Computed values

Calculations on AuS in P63/mmc with LDA (VWN) (remark: doubtful: it includes the strain energy of another functional's geometry) yield a relative energy vs. the P21/c polymorph of 288.7 meV/atom.